[B3LYP-D4/C-PCM] the third transition state in the aqueous cleavage of the Si-As bond of SiH2(OH)-AsH2 (a cluster model of arsenic-doped silicon) by NH2O⁻, 3 further explicit waters, etchant at 1 mol/L, associative path; at this point: H transfer: interatomic distance r(Si-As) for the bond to the departing group = 4.079 Å, imaginary-mode frequency ν_i (magnitude) = 1189 1/cm
[B3LYP-D4/C-PCM] third intermediate in the aqueous cleavage of the Si-As bond of SiH2(OH)-AsH2 (a cluster model of arsenic-doped silicon) by HF with H3O⁺, 3 further explicit waters, etchant at 1 mol/L, its parts already together, associative path; at this point: adduct: interatomic distance r(Si-As) for the bond to the departing group = 2.496 Å, Si–F distance to the incoming group = 1.734 Å, angle between the newly formed bond and the leaving-group bond = 82 deg